First-principles data

Calculations on Ti<sub>3</sub>V(110) (#63) (10.8 Å thick film) with WC yield a density of states within about 0.2 eV of the Fermi level of 1.442 states/eV per atom.
Calculations on Zr<sub>2</sub>Co<sub>2</sub>Al(100) (#127) (6.9 Å thick film) with r2SCAN yield a density of states within about 0.2 eV of the Fermi level of 0.749 states/eV per atom.
Calculations on a 2D sheet of Mo<sub>2</sub>VS<sub>3</sub>Se<sub>3</sub> (#8) (2L) with SCAN+rVV10 yield a density of states within about 0.2 eV of the Fermi level of 0.395 states/eV per atom.
Calculations on the (100) surface of TiPd2Au4 (C2/m) (9.0 Å film) with PBEsol yield a density of states within about 0.2 eV of the Fermi level of 0.640 states/eV per atom.
Calculations on the (11-20) surface of SnSi3C2Ge2 (P3m1) (5.4 Å film) with r2SCAN yield a density of states within about 0.2 eV of the Fermi level of 0.308 states/eV per atom.
Calculations on IrSnS4 (P2/m) with r²SCAN+rVV10 yield a density of states within about 0.2 eV of the Fermi level of 0.440 states/eV per atom.
With HSE06, we obtain for Ti<sub>5</sub>Pt<sub>4</sub>Pd (#123) a density of states within about 0.2 eV of the Fermi level of 0.799 states/eV per atom.
Calculations on Pt<sub>3</sub>AuZn<sub>2</sub>(110) (#123) (4.0 Å thick film) with r2SCAN yield a density of states within about 0.2 eV of the Fermi level of 0.472 states/eV per atom.
Calculations on RhPt<sub>3</sub>(100) (#139) (7.8 Å thick film) with HSE06 yield a density of states within about 0.2 eV of the Fermi level of 0.971 states/eV per atom.
With HSE06, we obtain for Ti<sub>2</sub>Pd<sub>3</sub>Ag (#123) a density of states within about 0.2 eV of the Fermi level of 0.709 states/eV per atom.
With r²SCAN+SOC, we obtain for Fr<sub>2</sub>NbBr<sub>6</sub>(110) (#225) (11.4 Å thick film) a density of states within about 0.2 eV of the Fermi level of 1.308 states/eV per atom.
With HSE06, we obtain for Hf<sub>3</sub>Cu<sub>4</sub>Si<sub>2</sub>(10-10) (#189) (10.8 Å thick film) a density of states within about 0.2 eV of the Fermi level of 0.358 states/eV per atom.
Calculations on CoNbGe<sub>2</sub>(100) (#129) (3.7 Å thick film) with LDA yield a density of states within about 0.2 eV of the Fermi level of 0.825 states/eV per atom.
With r2SCAN, we obtain for RhPd<sub>3</sub>As<sub>8</sub>(0001) (#148) (10.4 Å thick film) (remark: doubtful: the cells may differ in a second way, such as a distortion that only some of them made, so their differences needn't come from the stated change) a density of states within about 0.2 eV of the Fermi level of 0.445 states/eV per atom.
Calculations on Ta<sub>2</sub>NbWC<sub>3</sub> (#160) with PBEsol yield a density of states within about 0.2 eV of the Fermi level of 0.353 states/eV per atom, a shear modulus (Hill average) of 160.0 GPa, a Young's modulus (Hill average) of 409.4 GPa, an elastic constant C11 of 535.8 GPa, an elastic constant C12 of 172.3 GPa and an elastic constant C13 of 211.2 GPa.
Calculations on VMo (#227) with HSE06 yield a density of states within about 0.2 eV of the Fermi level of 0.717 states/eV per atom and a mean Fermi velocity of 6.167 10⁵ m/s.
Calculations on CaMnIrGe<sub>2</sub>(100) (#119) (8.0 Å thick film) with r2SCAN yield a density of states within about 0.2 eV of the Fermi level of 0.443 states/eV per atom, a spin polarisation near the Fermi level of 11.41 % and a largest spin moment on one atom of 3.727 μB.
With optPBE-vdW, we obtain for FrZnBi (#187) a density of states within about 0.2 eV of the Fermi level of 0.074 states/eV per atom.
With HSE06, we obtain for RhCu<sub>3</sub>Al<sub>6</sub> (#156) a density of states within about 0.2 eV of the Fermi level of 0.145 states/eV per atom.
With r2SCAN, we obtain for CaPdPtGe<sub>2</sub>(100) (#129) (4.3 Å thick film) (remark: doubtful) a density of states within about 0.2 eV of the Fermi level of 0.431 states/eV per atom.
Calculations on NbCo<sub>2</sub>Cu(110) (#225) (4.1 Å thick film) with PBEsol yield a density of states within about 0.2 eV of the Fermi level of 1.059 states/eV per atom.
With r2SCAN, we obtain for Ca<sub>2</sub>Ag<sub>6</sub>Zn(0001) (#164) (12.1 Å thick film) (remark: doubtful) a density of states within about 0.2 eV of the Fermi level of 0.296 states/eV per atom.
Calculations on BaCaZnIn(110) (#216) (8.3 Å thick film) with PBEsol yield a density of states within about 0.2 eV of the Fermi level of 0.854 states/eV per atom.
With LDA, we obtain for a (110) surface slab of HfPdCu (approximately 7 Å thick, with Co on the outermost Cu sites) a density of states within about 0.2 eV of the Fermi level of 0.981 states/eV per atom, a spin polarisation near the Fermi level of -48.52 % and a largest spin moment on one atom of 0.955 μB.